Calculated properties

formula  theory  Ta–Cl distance in the transition state, breaking bond [angstrom]  absolute value of the transition-state imaginary frequency, frozen slab [cm-1]  Q_ads^TS (Bader, net) [e]  ZPE(TS) − ZPE(reactant state) [eV]
TaCl(a) → Ta(a) + Cl(a) dissociation step on the Al-terminated Al3Ta(110) facet  rev-vdW-DF2  4.01  24  -1.23  -0.01